DFT results

Task: estimate the DFT (PBEsol) result for Pb2Th5O12 (C2/m).
Answer: crystal density 9.58 g/cm^3

Task: estimate the DFT (r2SCAN) result for tetragonal Cu₂LaO₄ (I4₁/a, #88).
Answer: crystal density 6.51 g/cm^3 and E_hull (compound itself excluded from the hull) -16 meV/atom